DFT results

At the DFT-HSE06 level, Li2H4O2BrI in Pmm2 (+1% uniaxial deformation along [001], cell otherwise fixed) shows a calculated band gap of 4.87 eV.